First-principles data

| Compound | Space group | Case | Method | Remark | Energy of substitution [eV] |
|---|---|---|---|---|---|
| trigonal In3Ni2 | P-3m1, trigonal | Ti at the Ni position, 1-in-12 replacement | HSE06 | doubtful | 1.33 |
| Cu2SO5 | C2/m | P substituting for O (site 3 of 4), 1 in 20 | r²SCAN | - | 3.08 |
| tetragonal LaPd2Y | P4/mmm, tetragonal | Ag at the Pd position, 1-in-16 replacement | PBEsol | - | 1.04 |
| wadsleyite (Mg2O4Si) | Imma, orthorhombic | Cd at the Si position, 1-in-8 replacement | HSE06 | - | 10.06 |
| tetragonal Ga2Te5 | I4/m, tetragonal | Ta at the Ga position, 1-in-8 replacement | WC | doubtful: it includes the strain energy of another functional's geometry | 2.26 |
| MoPt2-type Pt2W | - | Pb at the W position, 1-in-9 replacement | r2SCAN+rVV10 | - | 2.14 |
| monoclinic Ge8Ni5Pd2Pt | Pm, monoclinic | Li at the Pd position (next to 6 Ge, 2 Ni and 2 Pt), 1-in-4 replacement | r2SCAN+SOC | doubtful: it includes the strain energy of another functional's geometry | 0.49 |
| cubic HfInRhRu | F-43m, cubic | Ga at the In position, 1-in-8 replacement | PBEsol | - | -0.54 |
| monoclinic Al3Ga4InSb8 | Cm, monoclinic | As at the Sb position (site 2 of 8), 1-in-24 replacement | rev-vdW-DF2 | doubtful: it includes the strain energy of another functional's geometry | -0.43 |
| orthorhombic InMg2N4P | Pmn21, orthorhombic | Ge at the In position, 1-in-8 replacement | TM | doubtful: it includes the strain energy of another functional's geometry | 1.03 |
| tetragonal MgO4Se | I-4, tetragonal | S at the Se position, 1-in-8 replacement | r²SCAN | - | -3.43 |
| α-SnS | Pnma | Re substituting for Sn, 1 in 16 | r2SCAN+rVV10 | - | 3.66 |
| A15 GeNb3 | Pm-3n, cubic | Ta at the Ge position, 1-in-8 replacement | optB88-vdW | doubtful: it includes the strain energy of another functional's geometry | 0.07 |
| cubic SZn | - | Mo at the Zn position, 1-in-16 replacement | TM | doubtful: it includes the strain energy of another functional's geometry | 3.60 |
| rhombohedral Ba2LaO6Ta | R-3, rhombohedral | Zr at the La position, 1-in-4 replacement | r2SCAN+rVV10 | doubtful: it includes the strain energy of another functional's geometry | 0.79 |
| orthorhombic CsSe3YZn | Cmcm, orthorhombic | Sb at the Se position (4-fold site), 1-in-18 replacement | PET-OMat-S (machine-learned potential) | - | 2.57 |
| fluorite-type Al2Pt | - | vanadium at the Pt position, 1-in-8 replacement | PET-OMat-S (machine-learned potential) | - | 4.25 |
| orthorhombic Ga3La2PdPt4 | C222, orthorhombic | Ge at the Ga position (8-fold site), 1-in-9 replacement | HSE06 | doubtful: it includes the strain energy of another functional's geometry | -0.09 |
| orthorhombic NO2TiY | I212121, orthorhombic | As at the N position, 1-in-8 replacement | r2SCAN+D3(BJ)-ATM | - | 4.74 |
| rhombohedral Al3Hf2Rh | R-3m, rhombohedral | Au at the Rh position, 1-in-4 replacement | HSE06 | - | 1.20 |
| monoclinic BaC2 | C2/c, monoclinic | Sr at the Ba position, 1-in-8 replacement | TM | doubtful: it includes the strain energy of another functional's geometry | -0.08 |
| stannite Cu2Se4SnZn | - | W at the Cu position, 1-in-8 replacement | r²SCAN | - | 3.33 |
| tetragonal AlGa3P4 | I-42m, tetragonal | Ge at the Ga position (site 2 of 2), 1-in-15 replacement | PBEsol+D3 | doubtful: it includes the strain energy of another functional's geometry | 1.59 |
| chalcopyrite MgSiP2 | I-42d | Sn substituting for Mg, 1 in 10 | PBEsol | - | 2.39 |
| tetragonal CoTe | P4/nmm, tetragonal | Ga at the Co position, 1-in-16 replacement | rVV10 | - | 0.26 |
| tetragonal In6LaY | P4/mmm, tetragonal | Tl at the In position (next to 8 In, 2 La and 2 Y), 1-in-24 replacement | HSE06 | - | 0.26 |
| Mo3GaSe3 | P63/m | Pb substituting for Ga, 1 in 4 | SevenNet-l3i5 (machine-learned potential) | - | 0.21 |
| epsilon-NTa | P-62m, hexagonal | Ag at the Ta position (3-fold site), 1-in-18 replacement | PBEsol | - | 4.89 |
| monoclinic NbTe4 | C2/c, monoclinic | Pb at the Nb position, 1-in-6 replacement | N12 | doubtful: it includes the strain energy of another functional's geometry | 2.42 |
| rhombohedral In3Pd4 | R-3, rhombohedral | Al at the In position, 1-in-12 replacement | BEEF-vdW | doubtful: it includes the strain energy of another functional's geometry | -0.66 |
| LaFBrI | R3m | Te substituting for I, 1 in 7 | optB88-vdW | doubtful: it includes the strain energy of another functional's geometry | 2.90 |
| C15 Co2Nb | Fd-3m, cubic | Pb at the Co position, 1-in-16 replacement | LDA | doubtful: it includes the strain energy of another functional's geometry | 2.31 |